Computed values

RPBE predicts that the (001) surface of Pd7PtIn2Al2 (Pm) (remark: on the first side of (001), C next to Pd, O to In and Pd) has an activation barrier E$_{a}$ for dissociating gaseous CO$_{2}$ on the surface, calculated with the RPBE functional of 2.08 eV, a RPBE energy of CO$_{2}$ fragments coadsorbed on neighboring sites of 1.61 eV and a DFT-RPBE transition state energy for dissociative chemisorption of CO$_{2}$ of 2.08 eV.
RPBE predicts that the (110) CoMn$_{7}$O$_{8}$ surface (F$\bar{4}$3m, no. 216) (remark: on the CoMn3O4 side of (110), next to Mn) has an activation barrier E$_{a}$ for dissociating gaseous CO$_{2}$ on the surface, calculated with the RPBE functional of 1.18 eV, a DFT-RPBE transition state energy for dissociative chemisorption of CO$_{2}$ of 1.18 eV and a RPBE energy of CO$_{2}$ fragments coadsorbed on neighboring sites of 0.64 eV.
RPBE predicts that the (11$\bar{2}$) BaCaPd$_{3}$PtTl$_{2}$In$_{2}$ surface (Pm, no. 6) (remark: on the second side of (11−2), C next to Pt, O to Ca and In) has an activation barrier E$_{a}$ for dissociating gaseous CO$_{2}$ on the surface, calculated with the RPBE functional of 0.59 eV, a ΔE‡(CO$_{2}$* dissociation, RPBE) of 1.10 eV, a DFT-RPBE transition state energy for dissociative chemisorption of CO$_{2}$ of 0.59 eV and a RPBE energy of CO$_{2}$ fragments coadsorbed on neighboring sites of -0.04 eV.
RPBE predicts that the (011) surface of Ac2Pd6Si (Pmmn) (remark: on (011), C next to Pd, O to Ac and Pd) has an activation barrier E$_{a}$ for dissociating gaseous CO$_{2}$ on the surface, calculated with the RPBE functional of 1.02 eV, a ΔE‡(CO$_{2}$* dissociation, RPBE) of 1.58 eV, a DFT-RPBE transition state energy for dissociative chemisorption of CO$_{2}$ of 1.02 eV and a RPBE energy of CO$_{2}$ fragments coadsorbed on neighboring sites of 0.06 eV.
RPBE predicts that the (112) ScPd$_{5}$Si surface (P4/mmm, no. 123) (remark: on (112), nearest to Pd and Sc) has an activation barrier E$_{a}$ for dissociating gaseous CO$_{2}$ on the surface, calculated with the RPBE functional of 0.61 eV, a ΔE‡(CO$_{2}$* dissociation, RPBE) of 0.85 eV, a DFT-RPBE transition state energy for dissociative chemisorption of CO$_{2}$ of 0.61 eV and a RPBE energy of CO$_{2}$ fragments coadsorbed on neighboring sites of -0.33 eV.
RPBE predicts that the (112) BaPdPtTlIn surface (P4/nmm, no. 129) (remark: on (112), C next to Pt, O to Ba and In) has an activation barrier E$_{a}$ for dissociating gaseous CO$_{2}$ on the surface, calculated with the RPBE functional of 0.79 eV, a ΔE‡(CO$_{2}$* dissociation, RPBE) of 1.29 eV and a DFT-RPBE transition state energy for dissociative chemisorption of CO$_{2}$ of 0.79 eV.
RPBE gives the (001) ordered Mg$_{0.25}$Zn$_{2.75}$Ni$_{2}$Ge surface (Cm, no. 8) (remark: on the Zn side of (001), C next to Ni, O to Mg and Zn) an activation barrier E$_{a}$ for dissociating gaseous CO$_{2}$ on the surface, calculated with the RPBE functional of 0.79 eV, a RPBE energy of CO$_{2}$ fragments coadsorbed on neighboring sites of 0.02 eV and a DFT-RPBE transition state energy for dissociative chemisorption of CO$_{2}$ of 0.79 eV.
RPBE predicts that the (001) surface of YPtAu2 (Pmmn) (remark: on (001), nearest to Au) has an activation barrier E$_{a}$ for dissociating gaseous CO$_{2}$ on the surface, calculated with the RPBE functional of 1.69 eV, a DFT-RPBE transition state energy for dissociative chemisorption of CO$_{2}$ of 1.69 eV and a RPBE energy of CO$_{2}$ fragments coadsorbed on neighboring sites of 1.30 eV.
RPBE predicts that the (001) V$_{3}$Ni$_{10}$Ga surface (C2/m, no. 12) (remark: on (001), C next to Ni, O to Ga and Ni) has an activation barrier E$_{a}$ for dissociating gaseous CO$_{2}$ on the surface, calculated with the RPBE functional of 1.21 eV, a DFT-RPBE transition state energy for dissociative chemisorption of CO$_{2}$ of 1.21 eV and a RPBE energy of CO$_{2}$ fragments coadsorbed on neighboring sites of 0.51 eV.
RPBE predicts that the (001) surface of Pd7SnSi2 (I4/mmm) (remark: on the PdSn side of (001), nearest to Pd and Sn) has an activation barrier E$_{a}$ for dissociating gaseous CO$_{2}$ on the surface, calculated with the RPBE functional of 1.95 eV, a RPBE energy of CO$_{2}$ fragments coadsorbed on neighboring sites of 1.36 eV and a DFT-RPBE transition state energy for dissociative chemisorption of CO$_{2}$ of 1.95 eV.
RPBE predicts that the (21-1) surface of Pd5PtSnSi2 (Pm) (remark: on the PtSi side of (21−1), nearest to Pt and Si) has an activation barrier E$_{a}$ for dissociating gaseous CO$_{2}$ on the surface, calculated with the RPBE functional of 0.89 eV and a RPBE energy of CO$_{2}$ fragments coadsorbed on neighboring sites of -0.16 eV.
RPBE gives the (110) MgNi$_{8}$Zn$_{10}$Ga$_{2}$Ge$_{3}$ surface (Cm, no. 8) (remark: on the MgZn3 side of (110), C next to Zn, O to Mg and Zn) an activation barrier E$_{a}$ for dissociating gaseous CO$_{2}$ on the surface, calculated with the RPBE functional of 0.54 eV, a ΔE‡(CO$_{2}$* dissociation, RPBE) of 0.69 eV, a DFT-RPBE transition state energy for dissociative chemisorption of CO$_{2}$ of 0.54 eV and a RPBE energy of CO$_{2}$ fragments coadsorbed on neighboring sites of 0.13 eV.